Formula; Space group; Theory; Result
triclinic Sc(OH)Br2·5H2O; P-1, triclinic; r²SCAN+rVV10; "electron density-of-states effective mass 1.5 m₀; effective density of states in the conduction band at 300 K 4.7e+19 per cm³; ΔE to next CB 0.15 eV; m_h 12 m₀; valence-band density-of-states effective mass 11 m₀; effective density of states for holes at T = 300 K 9.6e+20 per cm³"
orthorhombic La3SnTe2; Immm, orthorhombic; r²SCAN+rVV10; "L* value 66; a* -2; color parameter b* 5; C* (CIELAB color) 6"
BaRu4Si4; P42/n; r2SCAN; "Re(ε) at 633 nm 9.0; imaginary part of the dielectric function at 633 nm 17"
tetragonal SrNi2S3; P41212, tetragonal; r2SCAN; "stiffness matrix element C11 71.3 GPa; stiffness matrix element C12 62.2 GPa; stiffness matrix element C13 36.4 GPa; stiffness matrix element C33 129 GPa; stiffness matrix element C44 10.0 GPa; stiffness matrix element C66 4.9 GPa"
RbSO2F; P21/m; r2SCAN; non-SOC r2SCAN band gap 4.63 eV
hexagonal FeRu6P4; P-6m2, hexagonal; r2SCAN; "first-neighbor distance r(Ru–P) 2.27 Å; first-neighbor distance r(Fe–P) 2.87 Å"
monoclinic Ti8AlBi2; C2/m, monoclinic; r2SCAN; average volume per atom 18.7 Å³/atom
NaCuGaF6; P-31c; r2SCAN; CBM effective mass 30.00 m₀
monoclinic Ba3Sr3Ca8; C2/m, monoclinic; r2SCAN; "stiffness matrix element C44 11.9 GPa; stiffness matrix element C55 12.4 GPa; stiffness matrix element C66 13.5 GPa; stiffness matrix element C15 -3.9 GPa; stiffness matrix element C25 0.3 GPa; stiffness matrix element C35 4.8 GPa"
rhombohedral Mg2AlVO6; R3, rhombohedral; r2SCAN; CBM effective mass 6.60 m₀
Li2PbGeBr6; R3; r²SCAN shifted to the HSE06 gap + SOC; "refractive index at 589 nm (E ⊥ c) 2.30; refractive index n_c at 589 nm 2.27"
Ca2PdPtGe4; Amm2; r2SCAN; worst-axis resistivity scaling figure of merit ρ_0 × λ 19.4 ×10⁻¹⁶ Ω m²
tetragonal MnRhPdAl; I-4m2, tetragonal; r2SCAN; "Re(ε) at 633 nm 0.98; imaginary part of the dielectric function at 633 nm 27"
monoclinic Pt2RhS6; C2/m, monoclinic; r²SCAN+rVV10; "width of the photon-energy range with hyperbolic dispersion 0.00 eV; average imaginary part of the interband relative permittivity (800–2500 nm) 10"
orthorhombic Mn2Pt5Sn; Pbam, orthorhombic; r2SCAN; density of electronic states at ε_F 0.16 per eV per atom
orthorhombic Ca3Cu2Sb3; Cmcm, orthorhombic; r2SCAN; "average Bader volume of Ca 15.0 Å³; average Bader volume of Cu 18.7 Å³; average Bader volume of Sb 37.7 Å³"
monoclinic NbO(PO4) (niobyl phosphate); Cc, monoclinic; r2SCAN; "average Bader volume of Nb 9.1 Å³; average Bader volume of P 2.7 Å³; average Bader volume of O 15.6 Å³"
tetragonal CaLaMg2; P4/mmm, tetragonal; r2SCAN; average volume per atom 31.6 Å³/atom
triclinic Li2VP2O7; P-1, triclinic; r²SCAN+U; enthalpy of formation -2.53 eV/atom
monoclinic Sr2Cu2Ga3; C2/m, monoclinic; r2SCAN; "interband ε_2 at 3 eV 6.5; interband ε_2 at 5 eV 4.7"
Ti2MoZn; Fm-3m; r2SCAN; "partial DOS of Ti 3d states at E_F per eV and Ti atom 1.18; partial DOS of Mo 4d states at E_F per eV and Mo atom 0.55; partial DOS of Zn 3d states at E_F per eV and Zn atom 0.031"
triclinic C4H10N4O2; P-1, triclinic; r²SCAN + SOC; "energy separation of the spin-split valence bands 0.00 meV; valence-band spin-splitting constant 0.00 eV Å; CB spin splitting 0.00 meV; CB spin-splitting coefficient α 0.00 eV Å"
monoclinic Pd4CuIn; C2/m, monoclinic; r2SCAN; "In 5p orbital occupancy per atom 2.0; centroid of the occupied In 5p PDOS (E_F = 0) -3.72 eV"
La3Pt4Al2; C2/m; r2SCAN; "modulus of rigidity (G) 15.8 GPa; elastic modulus 44.8 GPa; negative ratio of transverse to axial strain 0.42; density 10.3 g/cm^3; K 92.1 GPa; elastic anisotropy index Aᵁ 3.0"